Formula & Space group & Theory & Result \\
\hline
BiYLa & #139 & r²SCAN+rVV10 & imaginary part of the interband dielectric function at 3 eV 11; imaginary part of the interband dielectric function at 5 eV 9.8 \\
Al$_{4}$ZnNi$_{2}$Zr & #139 & r²SCAN & imaginary part of the interband dielectric function at 3 eV 17; imaginary part of the interband dielectric function at 5 eV 12 \\
La8MgAg2 & C2/m & r²SCAN & imaginary part of the interband dielectric function at 3 eV 8.3; imaginary part of the interband dielectric function at 5 eV 3.7 \\
Au$_{4}$NiSc$_{5}$ & #123 & r²SCAN & imaginary part of the interband dielectric function at 0.5 eV 54; imaginary part of the interband dielectric function at 0.75 eV 20; imaginary part of the interband dielectric function at 1 eV 9.1; imaginary part of the interband dielectric function at 1.25 eV 5.3; imaginary part of the interband dielectric function at 1.5 eV 4.8; imaginary part of the interband dielectric function at 2 eV 5.5 \\